[scalar-relativistic ωB97M-V] two-atom system of uncharged Sc and Pb in free space, lowest electronic state found, head-on collision, vs. center-of-mass energy (remark: not checked against measurements; lacks spin-orbit coupling, which matters here): turning-point distance for a collision energy of 1 eV = 2.190 Å, turning-point distance for a collision energy of 3 eV = 2.012 Å, turning-point distance for a collision energy of 10 eV = 1.753 Å, turning-point distance for a collision energy of 30 eV = 1.484 Å, turning-point distance for a collision energy of 100 eV = 1.167 Å
[hybrid DFT (HSE06)] regular Si-O bond near the interface of SiO2 on the polar faces of Al0.25Ga0.75N, 1.6 Å into the amorphous SiO2 from interface 1, the metal face, (0001), of Al0.25Ga0.75N against SiO2, total charge 0, reaction: Si-O + H2 → Si-H + H-O (remark: one path at one site in one model; may include a change elsewhere in the stack; not checked against measurements): activation energy of the forward reaction = 1.19 eV, reverse barrier = 1.59 eV, energy change of the reaction (products minus reactants) = -0.40 eV
[r2SCAN+rVV10] hydroxylated MgO(111), with 13.1 bridging OH per nm², after replacing 1.1 OH per nm² by Cl, 0.92 nm² cell: shift of the vacuum level from the unmodified surface, relative to the potential deep in the slab = 0.94 eV
[ωB97M-V//ωB97X-D3(BJ)] gaseous WCl6, name: tungsten hexachloride: cation relaxation energy (E_relaxed − E_neutral geometry) = -1.12 eV, negative-ion energy change on relaxing from the neutral's geometry = -0.21 eV
[ωB97M-V//ωB97X-D3(BJ)] gaseous FeBr2(CO)2⁻, quartet, anion of: dibromodicarbonyliron: E_el(doublet) − E_el(quartet) = 0.49 eV
[scalar-relativistic CCSD(T)] two-atom system of uncharged Pd and Os in free space, lowest state found, referenced to the free atoms (remark: not checked against measurements; lacks spin-orbit coupling, which matters here; less sure, as one determinant describes the pair poorly): potential energy of interaction with the atoms 1.8 Å apart = 3.684 eV
[ωB97M-V//ωB97X-D3(BJ)] the gas-phase dissociative ionization e⁻ + AsH(OH) → AsH⁺ + OH + 2 e⁻ (remark: not checked against measurements): thermodynamic energy threshold E_thr at 0 K = 12.70 eV
[HSE06 (relaxed in HSE06)] chlorine substituting for oxygen in amorphous indium gallium zinc oxide (In:Ga:Zn = 1:1:4), at an O site with original Zn–O bonds of 1.97 and 1.97 Å and In–O bonds of 2.08 and 2.48 Å (remark: a learned potential made the glass; not checked against measurements; one site in one model; includes a lasting rearrangement of the glass): reaction energy ΔE for V_O (charge 0) + ½Cl₂ → filled site (charge +1) with E_F at the conduction band minimum (negative if favourable) = -1.73 eV, reaction energy ΔE for V_O (charge +2) + ½Cl₂ → filled site (charge +1) with E_F at the conduction band minimum (negative if favourable) = -2.11 eV
[DFT-PBEsol] one Ru adatom on strained Ta(110) (ε_xx = ε_yy = +1.5%) (remark: not checked against measurements): lowest hopping diffusion barrier = 0.716 eV
[DFT (r2SCAN)] zinc blende aluminium arsenide, Ni-for-Al substitution (remark: this charge state isn't settled): shortest Ni–As separation, defect charge 0 = 2.38 Å, off-center displacement of Ni (charge state 0) = 0.05 Å
[r2SCAN on HSE06 geometries] HfZrO4 [Pc], Al on Zr's site next to a vacancy of O, polar orthorhombic phase, Hf and Zr in alternate (001) planes, charge +2, spin 1/2, on the O site with 2 Hf and 2 Zr at a mean 2.19 Å, about C1 symmetry, nucleus: Al with 6 O at 1.92 to 1.98 Å, part of the defect, 1.95 Å from the atom with the most spin: ²⁷Al quadrupolar coupling constant = 3.34 MHz, spin density integrated over the atom's Voronoi cell = -0.009 electrons
[r2SCAN+rVV10] an In dangling bond (backed by two As and one O) near the interface of HfO2 on In-terminated InAs(001), 0.3 Å into the InAs from interface 1, the upper cation-terminated (001) face of InAs against HfO2, total charge 0, reaction: In• + HF → In-F + H (remark: one path at one site in one model; the released atom ends up bonded, not free; not checked against measurements): initial-state energy relative to the isolated neutral dangling bond and gas-phase HF = -0.37 eV, apparent activation energy relative to the separated neutral dangling bond and gas-phase HF = 0.04 eV, E_FS − E(DB⁰) − E(HF, gas) = -0.75 eV, energy of the separated products relative to the separated reactants = 0.66 eV
[r2SCAN-D4//ωB97X-D3(BJ)] gas-phase ion-pair formation e⁻ + MgMe(OH) → MgMe⁺ + OH⁻ + e⁻ (remark: not checked against measurements): thermodynamic energy threshold E_thr at 0 K = 9.66 eV
[hybrid DFT (HSE06)] peroxo defect of charge +2 arising from hole self-trapping in noncrystalline Ga-Zn oxide (Ga:Zn molar ratio 1:2), on atoms within a few Å of an O site at the VBM, initially bonded to Ga (1.82 Å), Zn (1.90 Å) and Zn (1.92 Å) (remark: a learned potential made the glass; not checked against measurements, and a related check on crystals missed; one site in one model): charge-state transition level (+2/0) under the CBM = 1.91 eV, charge-state transition level (+2/0) referenced to the VBM = 0.85 eV
[r2SCAN+rVV10//rev-vdW-DF2] the reaction WO2Cl2* → WOCl2* + O* on W(110) (remark: the same calculation in rev-vdW-DF2 missed its lab check; the saddle has no imaginary mode on a rigid slab; it probably has a faster way to split; further bonds break past the saddle): E_a,app (from the gas-phase reactant) = -4.38 eV
[optB88-vdW//r2SCAN+rVV10] amorphous SiO2 with 4.1 OH per nm², carrying the product of O-H* + Mo(C6H6)2 → O-Mo(C6H6)(C6H6·H)*, H2 adsorbed, 1.45 nm² supercell (remark: not checked against measurements; one patch of a glass that a learned potential made; the precursor's own reaction is doubtful; the slab has a lower form): molecular adsorption energy (negative if bound) = -0.11 eV